CoGe<sub>3</sub>Hf<sub>3</sub> [C2/m] / DFT-r2SCAN / magnetic moment per atom: 0.00 μ_B/atom